Calculated properties

1. Al2InN3 [Immm]: DFT (PBE) (remark: without LO-TO splitting) top zone-centre optical mode 646 cm-1
2. NiFe [Pm-3m, #221]: EAM (force field) (remark: without LO-TO splitting) top zone-centre optical mode 265 cm-1
3. InGaAlSb$_3$ [P3m1, #156]: DFT (PBE) (remark: without LO-TO splitting) top zone-centre optical mode 305 cm-1
4. cubic tantalum carbide: rev-vdW-DF2 (remark: without LO-TO splitting) top zone-centre optical mode 551 cm-1
5. half-Heusler HfNiSi, +1.5% biaxial strain in the (001) plane: DFT (PBEsol) (remark: without LO-TO splitting) top zone-centre optical mode 317 cm-1
6. W$_3$Mo$_3$PtAg [Pmmm, #47]: EAM (force field) (remark: without LO-TO splitting) top zone-centre optical mode 194 cm-1
7. Sr$_2$CaO$_3$ [P-3m1, #164], +2.4% biaxial strain in the (0001) plane, other dimensions held: SevenNet-0 (machine-learned potential) (remark: without LO-TO splitting) top zone-centre optical mode 398 cm-1
8. molybdenum diselenide, 2D slab: PET-MAD-S 1.6+D3(BJ) (machine-learned potential) (remark: without LO-TO splitting) top zone-centre optical mode 354 cm-1